Calculated properties

Crystal; Symmetry; Case; Method; Result
Ge2Ga2Te5; R3m; +0.75% biaxial strain in the (0001) plane; rev-vdW-DF2; "total energy per atom referenced to zero strain 0.675 meV atom⁻¹; mean in-plane stress σ∥ (positive = tensile) 0.627 GPa"
AlGaP₂; P4̄m2, No. 115; -0.75% uniaxial strain along [110]; PBEsol; "total energy per atom referenced to zero strain 0.321 meV atom⁻¹; applied uniaxial stress (σ > 0 for tension) -0.659 GPa"
Cd8SSeTe6; Pmm2; +0.5% biaxial strain in the (100) plane; Stillinger-Weber (force field); "total energy per atom referenced to zero strain 0.405 meV atom⁻¹; mean in-plane stress σ∥ (positive = tensile) 0.412 GPa"
MgZnO₂; C2/m, No. 12; +3% uniaxial strain along [010]; rigid-ion Morse (force field); "total energy per atom referenced to zero strain 6.565 meV atom⁻¹; applied uniaxial stress (σ > 0 for tension) 7.387 GPa"